| Compound | Space group | System | Method | Volume [Å³/atom] |
|---|---|---|---|---|
| CoZnO2 | P3m1 | spins alternating (10-10) planes | DFT-PBE | 12 |
| Y2ScAlO6 | P-6m2 | +0.5% biaxial strain in the (0001) plane | DFT (LDA) | 12 |